{"formula": "MoF4 + SiH3F abstraction channel of the gas-phase MoF5 + SiH3 reaction", "xc": "ωB97X-D3(BJ)", "Hirshfeld atomic charge of molybdenum in product 1 [e]": 1.01, "Si-F bond length in the second product (bond formed by the reaction) [angstrom]": 1.61, "Si-F Mayer BO (bond formed, product 2)": 1.06, "charge on the silicon centre in the second product by Hirshfeld partitioning [e]": 0.43}
{"formula": "bare amorphous InGaZnO4", "case": "Si atom (bonded to 3 Cl and Si, and to O of the surface) of intact adsorbed Si2Cl6, coverage 0.86 per nm²", "xc": "r2SCAN+rVV10", "remark": "one small patch, and a learned potential made the glass; at best metastable, as a reacted form is lower", "min. Si-Cl bond distance [angstrom]": 2.09, "longest Si–Cl bond [angstrom]": 2.19, "bond length d(Si-Si) [angstrom]": 2.48, "interatomic distance of the Si-O bond (adsorbate to substrate) [angstrom]": 1.68, "height above the topmost non-hydrogen atom of the adsorbate-free surface [angstrom]": 1.3}
{"formula": "Ru(EtCp)2 adsorbed on amorphous SiO2 with 2.1 OSiMe3 and 2.1 OH per nm²", "case": "coverage 0.69 per nm², intact", "xc": "ωB97M-V//r2SCAN+rVV10", "remark": "not checked against measurements; one small patch, and a learned potential made the glass", "energy of adsorption, negative when adsorption is favorable [eV]": -0.94}
{"formula": "C at the coincidence interface of Cu(111) with two sheets of graphene", "case": "most stable site, one solute atom per 0.66 nm², matched at 12:13 surface cells, rotated by 16.1°, graphene strained by -1.5% and -1.5%", "xc": "r2SCAN+rVV10", "remark": "an idealized interface, with no sites tried inside the graphene", "nearest Cu neighbour distance from the C solute [angstrom]": 1.87, "q_Bader of the C solute [e]": -1.00, "Hirshfeld magnetic moment of the C solute [μ_B]": 0.00, "Voronoi volume of the C solute [Å3]": 7.2}
{"formula": "the gas-phase reaction WCl5 + Si(OH)2(OSiH3)2 → W(OSi(OH)(OSiH3)2)Cl4 + HCl", "case": "second reactant: a molecular model of a geminal silanol; surface modeled: silica", "xc": "ωB97M-V//ωB97X-D3(BJ)", "remark": "not checked against measurements; strong spin-orbit coupling is left out", "heat of reaction ΔH at 298 K [kJ/mol]": -58.3, "ΔrG(100 °C, 1 bar) [kJ/mol]": -40.1, "ΔrG(200 °C, 1 bar) [kJ/mol]": -34.8, "ΔrG(300 °C, 1 bar) [kJ/mol]": -29.5, "ΔrG(400 °C, 1 bar) [kJ/mol]": -24.2}
{"formula": "bond scission in SiBr4* yielding SiBr3* + Br* on hexagonal MoSi2(10-11) terminated by Si atoms", "xc": "harmonic transition-state theory on rev-vdW-DF2", "remark": "this method missed its lab check on barriers; the surface itself rearranges", "log10 of the forward rate constant in s⁻¹ at 200 °C": 7.5, "log10 of the forward rate constant in s⁻¹ at 300 °C": 8.5, "log10 of the forward rate constant in s⁻¹ at 400 °C": 9.2, "log10 kb (s⁻¹ per site, unit coverages) at 300 °C": -1.1, "log10 of the probability of reaction per surface impingement from the gas at 300 °C": -3.9}
{"formula": "interstitial O in a stack of monoclinic HfO2(010) between Pt(111) electrodes", "case": "2.9 Å inside the electrode from interface 1, 9.4×10¹³ per cm²", "xc": "r2SCAN", "remark": "one site in one model; not checked against measurements", "defect formation energy, EF set by the metal electrode, μ from the total energy of the O2 molecule [eV]": 1.09}
{"formula": "w-CoO(0001) with a bridging OH density of 5.7 × 10¹⁴ cm⁻² (Co native oxide model)", "case": "reaction MoF6 → MoF5* + F*, 1.40 nm² cell", "xc": "HSE06-D3(BJ)//r2SCAN+rVV10", "remark": "r2SCAN+rVV10 missed its lab check on barriers; a higher saddle may lie on the way; a lower path may exist; other bonds change too; the saddle may be that of another motion", "saddle-point energy relative to the isolated reactants [eV]": -2.71}
{"formula": "the gas-phase dissociative electron attachment e⁻ + SnMeBr3 → SnMeBr2 + Br⁻", "xc": "CCSD(T)//ωB97X-D3(BJ)", "remark": "not checked against measurements", "thermochemical threshold at 0 K [eV]": -0.05}
{"formula": "beta-Ga2O3", "sg": "C2/m", "case": "N on O's site, charge -1, on the O site with 4 Ga at 1.87 to 2.07 Å", "xc": "r2SCAN", "remark": "such values missed their lab check", "defect-induced change in the 1s binding energy of one oxygen atom 2.6 Å from the center of the defect (initial-state model, relative to the perfect crystal) [eV]": -0.66, "initial-state O 1s core-level shift (CLS) in binding energy vs. pristine bulk, mean over 2 atoms 2.7 Å from the defect centre [eV]": -0.68, "initial-state O 1s core-level shift (CLS) in binding energy vs. pristine bulk, mean over 4 atoms 2.9 Å from the defect centre [eV]": -0.46, "initial-state O 1s core-level shift (CLS) in binding energy vs. pristine bulk, mean over 2 atoms 3.0 Å from the defect centre [eV]": -0.44, "initial-state O 1s core-level shift (CLS) in binding energy vs. pristine bulk, mean over 2 atoms 3.1 Å from the defect centre [eV]": -0.45}
{"formula": "single Pt atom on unsupported 1H-phase MoS2 monolayer with one Mo atom removed", "xc": "rev-vdW-DF2 on r2SCAN+rVV10 geometries", "remark": "the same calculation in r2SCAN+rVV10 missed its lab check", "Eb at the lowest-energy site, relative to the free atom (positive = bound) [eV]": 8.16, "ETS − E_free atom for penetration through the sheet [eV]": -7.50, "most favorable site energy, adatom on the perfect sheet as reference [eV]": -5.08, "energy relative to an adatom on the pristine sheet at the transition state for passing through [eV]": -4.41}
{"formula": "gallium mononitride (GaN)", "sg": "F-43m", "case": "four-layer ABAB-stacked (hexagonal) inclusion on (111), both faces together", "xc": "r2SCAN", "remark": "not checked against measurements", "planar fault energy [mJ/m²]": -102, "unrelaxed fault energy [mJ/m²]": -101}